tetragonal Pt4Co3Mo [I4/mmm] by r2SCAN-L -> reflectance at 589 nm 72.43 %, n(589 nm) 3.669, k at 589 nm 5.606, n(193 nm) 1.159, k at 193 nm 1.874
orthorhombic NbAl2B4 [Immm] by GGA-PBEsol -> reflectance at 589 nm 48.62 %, n(589 nm) 3.160, k at 589 nm 2.701, n(193 nm) 2.120, k at 193 nm 2.865
Cr4FeAl5 [P4/mmm] by GGA-PBEsol -> reflectance at 589 nm 52.12 %, n(589 nm) 3.127, k at 589 nm 3.015, n(193 nm) 2.701, k at 193 nm 2.203
Nb6Cr2Sn [Imm2], +3% biaxial strain in the (001) plane, other dimensions held by GGA-PBEsol -> reflectance at 589 nm 60.45 %, n(589 nm) 3.459, k at 589 nm 3.886, n(193 nm) 0.976, k at 193 nm 2.514
tetragonal AuPt2Sc [P4/mmm] by r²SCAN -> reflectance at 589 nm 64.58 %, n(589 nm) 5.703, k at 589 nm 4.412, k at 193 nm 1.824
tetragonal Co5Hf4Y [P4/mmm] by GGA-PBEsol -> reflectance at 589 nm 51.29 %
rhombohedral Al3InBAs5 [R3m] by GGA-PBEsol -> reflectance at 589 nm 36.49 %, n(589 nm) 3.981, k at 589 nm 0.512, n(193 nm) 1.128, k at 193 nm 2.611
hexagonal AlVO3 [P6_3/mmc] by GGA-PBEsol -> reflectance at 589 nm 15.17 %, n(589 nm) 2.269, k at 589 nm 0.109, n(193 nm) 2.599, k at 193 nm 1.226
orthorhombic MgHg3CdSe5 [Imm2] by B3LYP -> reflectance at 589 nm 23.74 %, n(589 nm) 2.800, k at 589 nm 0.498, n(193 nm) 2.323, k at 193 nm 1.480
rhombohedral PtAl2SrO6 [R-3] by HSE -> reflectance at 589 nm 9.496 %, n(589 nm) 1.891, k at 589 nm 0.000, n(193 nm) 2.556, k at 193 nm 0.965
orthorhombic WTa3CN2 [Imm2] by r²SCAN -> reflectance at 589 nm 55.94 %, n(589 nm) 3.909, n(193 nm) 2.107
monoclinic InTeS [P2_1/c] by GGA-PBEsol -> reflectance at 589 nm 38.10 %, n(589 nm) 2.556, k at 589 nm 1.968, n(193 nm) 1.522, k at 193 nm 2.210